First-principles data

DFT-r2SCAN predicts that a Zn atom (bonded to 4 O at 1.89 to 2.07 Å) in amorphous ternary oxide containing indium and zinc in a mole ratio of 1 to 3 (defect-free, quenched sample 2) (remark: such values missed their lab check; a learned potential made the glass) has a quadrupole coupling C_Q of ⁶⁷Zn of -18.3 MHz and a field-gradient asymmetry η of 0.74.

harmonic transition-state theory on optB88-vdW//rev-vdW-DF2 predicts that the reaction Ni(acac)2* + H* → Ni(acac)* + Hacac* on Si-terminated NiSi2(111) (Hacac: acetylacetone (enol), acac: acetylacetonate) (remark: the same calculation in rev-vdW-DF2 missed its lab check on barriers; the path may rise further; only an estimate, as no saddle converged) has a log10 of the forward rate constant in s⁻¹ (200 °C, per site at unit coverages) of 0.9, a log10 of the forward rate constant in s⁻¹ (300 °C, per site at unit coverages) of 2.5, a log10 of the forward rate constant in s⁻¹ (400 °C, per site at unit coverages) of 3.7 and a log10 of the backward rate constant in s⁻¹ (300 °C, per site at unit coverages) of -6.8.

B2GP-PLYP-D3(BJ)//ωB97X-D3(BJ) gives gaseous AlMe2(NMe2) (name: (dimethylamido)dimethylaluminium) (remark: not checked against measurements) an adiabatic ionization energy of 7.72 eV.

r²SCAN+rVV10//rev-vdW-DF2 gives the sublimation Al2(C6H11O)2Cl4(s) → Al2(C6H11O)2Cl4(g) (C6H11O has SMILES [O-]C1CCCCC1) (molecular crystal, space group P-1, 1 formula unit per primitive cell) (remark: the same calculation in rev-vdW-DF2 missed its lab check on differences between like compounds) a static sublimation energy (no vibrations) of 144.7 kJ/mol and a sublimation enthalpy at 298 K of 141.1 kJ/mol.

DFT-r2SCAN predicts that O-site Cl in amorphous In-Zn mixed oxide ([In]:[Zn] = 1:5) (at an O site originally bonded to Zn at 1.96 Å, Zn at 1.98 Å, Zn at 2.00 Å, In at 2.23 Å, Fermi level at the conduction band minimum, against ½Cl2 and ½O2) (remark: a learned potential made the glass; not checked against measurements; one site in one model; in a larger cell the conduction band may take its electrons; includes a lasting rearrangement of the glass) has a formation energy (charge -1) of 4.62 eV.

PBEsol on HSE06 geometries gives the mean line of the regular Si atoms inside the 4H-SiC in a stack of SiO2 on the polar faces of 4H-SiC (model 4) (remark: one small model of the interface; the frozen core made Si's shifts 12% too large in test molecules) a standard deviation over atoms of the initial-state Si 2p shift of 0.10 eV.

PBEsol on r²SCAN+rVV10 geometries gives an isolated slab of 6 cation layers cut parallel to the (001) plane of β-Ga2O3 (space group C2/m) (indexed on a 12.2 × 3.0 × 5.8 Å cell, 2×1 cell, with 2 H2O taken up on each face per 37 Å² cell) (remark: the same calculation in r2SCAN+rVV10 missed its lab check) a surface energy (mean of both faces, relative to the crystal and free H2O at 0 K) of -0.2 J/m² and an energy change from the bare film (per H2O taken up, negative if favorable) of -1.918 eV.

rev-vdW-DF2 predicts that CHNH2* → CNH2* + H* on Ru(10-15) has a C-H distance in the transition state (breaking bond) of 1.45 Å, a magnitude of the transition state's imaginary frequency (rigid slab) of 605 cm-1, a net Bader charge on the adsorbate in the transition state of -0.50 e and a zero-point correction to the forward barrier of -0.16 eV.

r²SCAN-D4//ωB97X-D3(BJ) predicts that the gas-phase dissociative electron attachment e⁻ + SnMe3(OAc) → SnMe2(OAc) + CH3⁻ (remark: not checked against measurements) has a thermochemical threshold energy at 0 K of 2.79 eV.

ωB97M-V//ωB97X-D3(BJ) predicts that electron-impact ion-pair formation of Si⁺ and Br⁻ from gas-phase SiBr (remark: not checked against measurements) has a thermochemical threshold energy at 0 K of 8.39 eV.

DFT-r2SCAN gives H migration by the interstitial mechanism in TiAl [P4/mmm] (at the highest saddle for diffusion within the (001) plane, H next to 1 Al and 2 Ti) (remark: run without spin, though r2SCAN would give the crystal moments) a Bader charge of H of -0.94 e and a Bader volume of H of 6.2 Å³.

PBE0-D3(BJ) gives the gas-phase reaction [InCl2(OH)]2 → 2 InCl2(OH) (remark: not checked against measurements) a dissociation enthalpy at 298 K of 211.9 kJ/mol and a reaction entropy at 298 K and 1 bar of 204 J/(mol K).